Computed values

Formula  System  Functional  Result
bare Ta(110) substrate  ordered monolayer of the sulfonic acid C4H10O3S (R-SO3H → RSO3* + ½ H2, R = butyl), Γ = 5.21 molecules nm⁻², 2/cell  rev-vdW-DF2  gauche defect count of the molecular tails 0 per cell; average number of bonds formed with the substrate 2.5 per molecule; bond length ⟨r(O_mol–Ta_surf)⟩ 2.22 angstrom
ZrO2(001) (monoclinic, clean surface)  ordered monolayer of the sulfonic acid C18H38O3S (R-SO3H → RSO3* + H*, R = octadecyl, H* on a surface anion), Γ = 3.73 molecules nm⁻², 1/cell  rev-vdW-DF2  gauche defect count of the molecular tails 0 per cell; average number of bonds formed with the substrate 3 per molecule; bond length ⟨r(O_mol–Zr_surf)⟩ 2.39 angstrom